Simulation summary

| compound | system | theory | remark | average length of the bonds undergoing the stretching vibration [Å] |
|---|---|---|---|---|
| α-cristobalite SiO2(101) slab bearing 4.9 single silanols (≡Si-OH) per square nanometer of surface | band of the O-C stretch of CH bonded to two C and O (mixed with the rock of CH3 bonded to C; the higher in wavenumber of 2 such; one mode per cell) at the reacting site after the step O-SiMe3* + [AlMe2(OiPr)]2 → O-Al2Me3(OiPr)2* + SiMe4 (earlier: SiMe3(NMe2) binds at O-H and loses NMe2 as HNMe2), 1.6 nm² cell | DFT-PBEsol | the product may have lower forms | 1.448 |